DFT results

Task: estimate the AM05 result for LuBiV2O8 (space group I-4) (remark: doubtful: it includes the strain energy of another functional's geometry).
Answer: energy of mixing from BiVO4 and LuVO4 in the I41/a structure 8.772 meV/atom